DFT results

scalar-relativistic r2SCAN gives a pair of neutral Li and Ne atoms in vacuum (lowest electronic state found, positive if the Ne end is positive) a dipole moment at a separation of 0.25 Å of -0.79 D, a dipole moment at a separation of 0.3 Å of -1.12 D, a dipole moment at a separation of 0.35 Å of -1.31 D, a dipole moment at a separation of 0.4 Å of -1.38 D, a dipole moment at a separation of 0.45 Å of -1.38 D and a dipole moment at a separation of 0.5 Å of -0.90 D.
transition-state theory on ωB97M-V//r2SCAN+rVV10 predicts that the etch step (*O)SiF3 + H2O(g) → *OH + SiF3(OH)(g) (H2O breaking the last Si-O back bond; once the site has reacted with 1 HF) on amorphous SiO2 with 4.1 OH per nm² (at a site where one Si atom starts bonded to F at 1.56, F at 1.57, F at 1.57, O at 1.59 Å, 1.45 nm² cell) (remark: r2SCAN+rVV10 missed its lab check on barriers; a higher saddle may lie on the way; one patch of a glass that a learned potential made; one site of one small amorphous model; the surface is metastable, as it has a lower form) has a log10 of the rate of passing over the activation barrier in s⁻¹ per available site, gas reactant at 1 Torr, 250 °C of -3.2, a log10 of the rate of passing over the activation barrier in s⁻¹ per available site, gas reactant at 1 Torr, 600 °C of -1.2, a log10(k/s⁻¹) from the adsorbed state at 25 °C of -7.9, a log10(k/s⁻¹) from the adsorbed state at 250 °C of 0.7 and a log10(k/s⁻¹) from the adsorbed state at 600 °C of 5.2.
harmonic transition-state theory on optB88-vdW//rev-vdW-DF2 predicts that Al(CH3)ClI* → AlClI* + CH3* on Al-terminated Al3Ti(110) (remark: the same calculation in rev-vdW-DF2 missed its lab check on barriers) has a decadic logarithm of the forward rate coefficient in s⁻¹ at 200 °C of 8.5, a decadic logarithm of the forward rate coefficient in s⁻¹ at 300 °C of 9.1, a decadic logarithm of the forward rate coefficient in s⁻¹ at 400 °C of 9.6, a lg(k_rev/s⁻¹) at 300 °C, site-normalised, unit coverages of 11.2 and a log10 of the reactive sticking coefficient at 300 °C of 0.0.
LDA predicts that a rutile cell of 16 TiO2 formula units with 2 Ti replaced with Al and 1 O atom removed (lowest arrangement found, (001) film clamped to the lattice of RuO2, space group Fmm2, the ideal rutile cell's axes a ≤ b, single domain at 0 K and fixed strain) (remark: the same calculation in r2SCAN+rVV10 missed its lab check; the rutile cell can't hold a distortion that may lower it; functionals disagree over twofold along one direction; functionals disagree on whether it's polar; the cell is polar, so this may be a frozen ferroelectric's response; undoped rutile TiO2 comes out much too soft) has a directionally averaged static relative permittivity εr of 132, a static dielectric constant εs normal to the film plane of 266, an a-axis static dielectric constant of 65.6, a static permittivity εb of 65.6 and a c-axis static κ of 266.
HSE06 on r2SCAN geometries gives an O atom (bonded to 1 In, 1 Ga and 1 Zn; to 1 In, 1 Ga and 2 Zn without the defect; 1.62 Å from the defect) at interstitial H (charge +1; as a hydroxyl; nearest metals Zn at 2.3 Å, Ga at 2.4 Å, Ga at 2.7 Å, Zn at 2.8 Å and Zn at 3.2 Å) in a-InGaZnO (In:Ga:Zn = 1:1:4) (remark: such values missed their lab check; a learned potential made the glass; includes a lasting rearrangement of the glass) a ¹⁷O quadrupole coupling constant (C_Q) of -2.71 MHz.
a collision-limit estimate on ωB97M(2)//PBE0-D3(BJ) gives the gas-phase reaction GaMe2(CH2Ph) → GaMe2 + CH2Ph (remark: not checked against measurements) a common logarithm of an upper bound on the high-pressure-limit rate constant in s⁻¹ at 200 °C of -11.1, a common logarithm of an upper bound on the high-pressure-limit rate constant in s⁻¹ at 300 °C of -5.8 and a common logarithm of an upper bound on the high-pressure-limit rate constant in s⁻¹ at 400 °C of -2.0.
r2SCAN+rVV10 predicts that a 6-atom Mo cluster on a free monolayer of MoS2, with one top S in 16 missing (lowest form found, unreacted with the surface) (remark: this method missed its lab check; each separated part has a vacancy of its own; rests on an intact structure that is metastable against reacting with the surface; the program warned about an electronic state) has a dissociation energy into adsorbed 4-atom and 2-atom clusters of 1.01 eV and a dissociation energy into adsorbed 3-atom and 3-atom clusters of 1.85 eV.
rev-vdW-DF2 predicts that the reaction Ru(Me-amd)* → Ru(CH3NC(CH2)NCH3)* + H* on Ru(10-11) (Me-amd: N,N'-dimethylacetamidinate) (remark: this method puts whole depositions too far uphill) has a reaction energy relative to isolated adsorbed species, without coadsorbate interactions of -0.35 eV.
r2SCAN predicts that the Σ33 (714)[11-2] symmetric tilt grain boundary in fcc Al has a smallest distance between two Al atoms of 2.51 angstrom.
PBEsol predicts that wurtzite Al0.75Sc0.25N with Hf on 6.25% of the cation sites and compensating vacancies on 2.08% of the cation sites ((0001) film at 0% biaxial strain, one quasi-random Al32Sc12Hf3N48 cell) (remark: not checked against measurements) has a static k value perpendicular to the c-axis at fixed strain of 10.02 and a static dielectric tensor component ε33 at fixed strain of 16.12.
ωB97M(2)//PBE0-D3(BJ) predicts that the gas-phase reaction LaCp2(OiPr) → LaCp2 + OiPr (remark: not checked against measurements) has a BDE at 298 K of 477.6 kJ/mol.
HSE06 (partly with r2SCAN force constants) + T-matrix and Boltzmann transport predicts that a substitutional tin impurity in diamond (C) (neutral, 1e20 defects/cm³) (remark: the same calculation in r2SCAN missed its lab check; from a small supercell, whose images affect the defect strongly) has a lattice thermal conductivity at 300 K with a boundary scattering length of 20 nm of 63.1 W/mK, a lattice thermal conductivity at 300 K with a boundary scattering length of 100 nm of 168 W/mK and a lattice thermal conductivity at 300 K with a boundary scattering length of 1000 nm of 304 W/mK.
DD-PBE0 gives interstitial F in amorphous In-Ga-Zn-O with an In:Ga:Zn atomic ratio of 1:4:1 (at a site where it rests at charge -1 as a fluoride ion, with F bonded to Ga at 2.06 Å, In at 2.14 Å, Fermi level at the conduction band minimum, against ½F2) (remark: a learned potential made the glass; not checked against measurements; one site in one model) an E_form, charge state -1 of -3.87 eV.
ωB97M(2)//PBE0-D3(BJ) predicts that the gas-phase reaction RuHBr2 → RuBr + HBr (remark: not checked against measurements; the saddle lies below the separated products) has a ΔH‡_298K for a single step of 130.9 kJ/mol.
transition-state theory on ωB97M-V//r2SCAN+rVV10 gives the reaction N-H* + HfCl4 → N-HfCl3* + HCl at a full inhibitor layer of acetylacetone (enol) (bound by Hacac + NH2* → C5H7O2* + NH3; 3.4 per nm²) on amorphous Si3N4 with 4.3 NH2 and 4.3 NH per nm² (1.16 nm² cell, gas at 10 Pa) (remark: not checked against measurements; an unconfirmed saddle; its edge-sharing tetrahedra may be unusually reactive; one patch of a glass that a learned potential made; the slab has a lower form; with estimated vibrations) an Ea(from adsorbed state, 250 °C) in the Arrhenius rate law of 2.82 eV, a log10 of the rate constant from the adsorbed state in s⁻¹ at 250 °C of -14.1 and a log10 of the reaction probability per surface collision at 250 °C of -19.1.
transition-state theory on rev-vdW-DF2//r2SCAN+rVV10 (no better than guessing on published processes) predicts that the initial uptake of HfCl4 with no inhibitor on Ru(10-10) (clean) vs. a-SiO2 (4.1 OH nm⁻²) (precursor at 10 Pa) (remark: this method missed its lab check on sticking probabilities; first steps on ideal surfaces, not a film's selectivity; one patch of a glass that a learned potential made; the slab has a lower form; this approach missed its lab check on selectivity; uptake on Ru(10-10) may be too high) has a base-10 logarithm of the uptake rate on Ru(10-10) relative to SiO2 at 150 °C of 0.1, a base-10 logarithm of the uptake rate on Ru(10-10) relative to SiO2 at 250 °C of 0.4 and a base-10 logarithm of the uptake rate on Ru(10-10) relative to SiO2 at 350 °C of 1.0.
PBE0-D3(BJ)//ωB97X-D3(BJ) predicts that Br-atom loss on electron ionization of gaseous MoOBr4 (products: MoOBr3⁺ + Br + 2 e⁻) (remark: not checked against measurements) has a thermochemical onset at 0 K of 9.72 eV.
B2GP-PLYP-D3(BJ)//ωB97X-D3(BJ) predicts that dissociative electron ionisation of an isolated YOF molecule giving neutral YO, F⁺ and 2 outgoing electrons (remark: not checked against measurements) has a thermochemical onset at 0 K of 23.22 eV.
harmonic transition-state theory on r2SCAN+rVV10//rev-vdW-DF2 gives the reaction SiHF* → SiF* + H* on Ni/Si-terminated NiSi(111) (remark: the same calculation in rev-vdW-DF2 missed its lab check on barriers; the surface itself rearranges) a decadic logarithm of the forward rate coefficient in s⁻¹ at 200 °C of 10.0, a decadic logarithm of the forward rate coefficient in s⁻¹ at 300 °C of 10.5, a decadic logarithm of the forward rate coefficient in s⁻¹ at 400 °C of 10.8 and a lg(k_rev/s⁻¹) at 300 °C, site-normalised, unit coverages of 2.0.
rev-vdW-DF2//r2SCAN+rVV10 predicts that (dimethylamino)trimethylsilane adsorbed on TiN(111) with NH adsorbed at full coverage in the would-be N positions of the next layer (0.93 nm² cell) (remark: not checked against measurements) has an adsorption energy for molecular (undissociated) adsorption, negative if favorable of -0.58 eV.
ωB97M-V with measured sublimation enthalpies and rev-vdW-DF2's formation energy of the solid predicts that the reaction NbH3Cp2(g) + 4 SiH2Cl2(g) → NbSi2(s) + 2 SiCl2(g) + 5 C2H2(g) + 7/2 H2(g) + 4 HCl(g) (remark: this method missed its lab check) has a ΔH_rxn(298 K) of 14.46 eV.
ωB97M-V//PBE0-D3(BJ) in PySCF predicts that the gas-phase reaction Sb(NMe2)3 → SbH(NMe2)2 + MeN=CH2 (remark: not checked against measurements) has a ΔH‡_298K for a single step of 252.0 kJ/mol.
PBE0-D3(BJ)//ωB97X-D3(BJ) predicts that the gas-phase dissociative ionization e⁻ + CoCp(PH3) → CoCp⁺ + PH3 + 2 e⁻ (remark: not checked against measurements) has a thermochemical onset at 0 K of 8.25 eV.
r2SCAN+rVV10 predicts that polar Pca2₁ Hf0.5Zr0.5O2 containing Ba on 3.12% of cation sites together with compensating O-site vacancies on 1.56% of O sites ((001) film at +3% biaxial strain, one quasi-random Zr16Hf15BaO63 cell, single domain, axis 1 the long one and 3 along the polarization as counted from fluorite) (remark: not checked against measurements) has an elastic stiffness constant C44 of 76 GPa, an elastic stiffness constant C55 of 38 GPa and an elastic stiffness constant C66 of 79 GPa.
scalar-relativistic r2SCAN gives a pair of neutral In and I atoms in vacuum (lowest electronic state found, spin-unrestricted) a Nα − Nβ at R = 1.4 Å of 0.00, a Nα − Nβ at R = 1.5 Å of 0.00, a Nα − Nβ at R = 1.6 Å of 0.00, a Nα − Nβ at R = 1.8 Å of 0.00, a Nα − Nβ at R = 2 Å of 0.00 and a Nα − Nβ at R = 2.2 Å of 0.00.
PBE0-D3(BJ) gives gaseous AlMe2(NH2) a R(Al-C), central atom-ligand of 1.953 angstrom, a R(Al-N), central atom-ligand of 1.774 angstrom, an IAO charge on the central Al of 1.19 e and a QTAIM charge on the central Al of 2.34 e.
transition-state theory with Eckart tunneling on PW6B95-D3(BJ)//ωB97X-D3(BJ) predicts that the vapor-phase ligand metathesis of MoO2I2 with Si2H6 giving MoH(O)2I and SiH3SiH2I (remark: not checked against measurements) has a log10 rate constant (cm3 molecule-1 s-1, 100 °C, high-P limit) of -29.3, a log10 rate constant (cm3 molecule-1 s-1, 200 °C, high-P limit) of -26.2, a log10 rate constant (cm3 molecule-1 s-1, 300 °C, high-P limit) of -24.2 and a log10 rate constant (cm3 molecule-1 s-1, 400 °C, high-P limit) of -22.7.
HSE06 on r2SCAN+rVV10 geometries gives the anatase polymorph of TiO2 doped substitutionally with 2 Ga (for Ti) and interstitially with 2 Li per 8 formula units (lowest arrangement found, stress-free, space group P-1) (remark: not checked against measurements) a calculated band gap of 3.62 eV.
ωB97M-V//ωB97X-D3(BJ) predicts that the gas-phase dissociation Si(CH2Ph)F3⁺ → Si(CH2Ph)F2⁺ (rearranged) + F (remark: not checked against measurements) has a 0 K dissociation energy of 4.93 eV.
RPBE//rev-vdW-DF2 predicts that MoO(CH2CHCHCH2)* → MoO* + CH2CHCHCH2* on Mo(110) (remark: this method puts whole depositions too far uphill; close to its periodic image, so may depend on the cell's size) has a reaction energy relative to isolated adsorbed species, without coadsorbate interactions of 0.40 eV.
r2SCAN with HSE06 band edges gives a substitutional beryllium impurity in Si an ε(−/2−) − Ev of 0.47 eV and an Ec − ε(−/2−) of 0.67 eV.
HSE06 predicts that interstitial N in zinc-blende GaP (space group F-43m) (in the lowest form on its migration path) (remark: not checked against measurements) has a lowest principal elastic dipole moment at charge 0 (positive sign: defect expands the lattice) of -1.9 eV, an intermediate eigenvalue of the elastic dipole tensor in charge state 0 (positive for lattice expansion) of 6.7 eV and a maximum eigenvalue of the elastic dipole tensor Pij for q = 0 (positive = expansive) of 13.1 eV.